Simulation summary

tantalum molybdenum nitride TaMoN (P4/nmm), -0.8% uniaxial strain along [100] by PET-MAD-S 1.6 (machine-learned potential) -> strain energy Es 0.894 meV per atom, tension-positive uniaxial stress -2.824 GPa
lead niobium tin oxide Pb3Nb2SnO9 (Cm) by SCAN (remark: doubtful) -> mh* (harmonic average over directions) 2.684 m_0